SevenNet-0 (machine-learned potential) run on NiSnSb₂ (#156) (remark: doubtful: it relaxed to a cell whose proportions differ from the given one's by over 8%; without LO-TO splitting) finished: top optical phonon = 228 cm⁻¹
hybrid DFT (HSE06) run on RuIr₃ (#12), gold substitutional on iridium (site 3 of 3), 1 in 24 finished: density of states within about 0.4 eV of the Fermi level = 0.674 states/eV per atom
DFT (LDA) run on TiVMoCo (P4mm), (110) surface, 8.5 Å film finished: work function = 4.74 eV
DFT-PBEsol run on ThTl₂Au₂Te₄ (#12), cadmium substitutional on thallium, 1 in 8 finished: substitution energy = 0.61 eV
DFT-PBEsol run on Ti₆PtNiSi₈ (#6), neutral vacancy on the titanium sublattice (site 3 of 6), 32-atom cell finished: density of states within about 0.4 eV of the Fermi level = 0.615 states/eV per atom
hybrid DFT (HSE06) run on Ca₂PtP (#38), (010) slab, 6.4 Å film (remark: doubtful: it includes the strain energy of another functional's geometry) finished: surface energy = 0.90 J/m²
HSE12 run on CaAlSiH (#156), (112̄0) slab, 10.3 Å film finished: electron affinity = 3.49 eV
optB88-vdW run on Pd₂MgAl (#123) (remark: doubtful: it includes the strain energy of another functional's geometry) finished: energy of mixing from PdAl and PdMg in the Pm-3m structure = -26.25 meV/atom
DFT (r2SCAN) run on Zr₂Fe₂In (#127), titanium substitutional on zirconium, 1 in 12 (remark: doubtful) finished: density of states within about 0.4 eV of the Fermi level = 0.704 states/eV per atom, spin polarisation near the Fermi level = -9.44 %, net spin moment of the cell = 19.9 μB, largest spin moment on one atom = 2.385 μB
r2SCAN+rVV10 run on copper(II) orthovanadate (Cu₃V₂O₈) (#14), gallium substitutional on copper (site 1 of 2), 1 in 6 (remark: not the ground state) finished: computed widest gap near the Fermi level = 0.742 eV, computed gap between filled and empty levels = 0.000 eV [experimental value: Cu3V2O8 (phase not stated): band gap 2.0 eV (n-type, approximate)]
WC run on HfCoAl2, (001) film, about 13 Å thick (on the ordered crystal's own axes) finished: density of states within about 0.2 eV of the Fermi level = 0.447 states/eV per atom
DFT-PBEsol run on Ga2In8As3PSb6 (Pm) finished: volume = 30.6 Å³ per atom
r2SCAN+SOC run on L10 AuCu (#123), germanium substitutional on gold, 12.5% Ge finished: density of states within about 0.4 eV of the Fermi level = 0.307 states/eV per atom
r2SCAN+D3(BJ) run on ordered NbSe₀.₇₅S₁.₂₅ (#8) finished: energy of formation = -1.14 eV per atom
PET-OMat-S (machine-learned potential) run on V₂ZrCrN₄ (#47) finished: bulk modulus = 226 GPa
HSEsol run on CdIn₄Sb₄S (#160), (112̄0) slab, 9.1 Å film finished: ionization potential = 5.13 eV
hybrid DFT (HSE06) run on CsGdTe₄ (#125), (100) slab, 6.8 Å film finished: ionization potential = 5.13 eV
DFT (r2SCAN) run on LaCuAuGe₂ (#119), (100) slab, 6.4 Å film finished: computed band gap = 0.00 eV
MACE-MPA-0 (machine-learned potential) run on Y₄RuCu₂Zn (#166) finished: elastic constant C44 = 33.03 GPa, Poisson's ratio (Hill average) = 0.290, longitudinal speed of sound in a polycrystal = 4.375 km/s, transverse speed of sound in a polycrystal = 2.378 km/s, elastic Debye temperature = 284.8 K
DFT (r2SCAN) run on Rh5Pt3 (P4/mmm) finished: density of states within about 0.2 eV of the Fermi level = 1.618 states/eV per atom
DFT-PBEsol run on Ca₄AlSn₃ (#140) finished: elastic constant C33 = 93.53 GPa, elastic constant C44 = 21.50 GPa, Poisson's ratio (Hill average) = 0.244, longitudinal speed of sound in a polycrystal = 4.298 km/s, transverse speed of sound in a polycrystal = 2.501 km/s, elastic Debye temperature = 275.8 K
r2SCAN+SOC run on Mg₁₁YCu (#12), neutral yttrium on the copper site, 52-atom cell, from the pure elements (remark: doubtful: it includes the strain energy of another functional's geometry) finished: defect formation energy = 0.99 eV
hybrid DFT (HSE06) run on ordered Hf₀.₂Zr₀.₂Ti₀.₆N (#107), carbon substitutional on nitrogen (next to 1 Hf, 4 Ti and 1 Zr), 4% C (remark: doubtful: the cells may differ in a second way, such as a distortion that only some of them made, so their differences needn't come from the stated change) finished: density of states within about 0.4 eV of the Fermi level = 0.257 states/eV per atom
r2SCAN+SOC run on La₂Cu₃Ge (#69), neutral vacancy on the copper sublattice (site 2 of 2), 36-atom cell, from the pure elements (remark: doubtful: it includes the strain energy of another functional's geometry) finished: defect formation energy = 0.84 eV